Q: What does hybrid DFT (HSE06) give for an As dangling bond (backed by two Ga) with added SH near the interface of Al2O3 on As-terminated GaAs(001) (0.7 Å below the upper Al2O3/As-terminated GaAs(001) interface (interface 1), in the GaAs) (remark: one site in one model; this method missed its lab check)?
A: The isotropic As-75 hyperfine coupling of the atom with the most spin (charge state +1) is 304.1 MHz.